{"compound": "Ag₃Cl₂F", "space_group": "I4/mmm, No. 139", "method": "PBEsol", "remark": "doubtful: the cell and its end members may not have kept one structure", "energy of mixing from AgF and AgCl in the Fm-3m structure [meV/atom]": -6.095}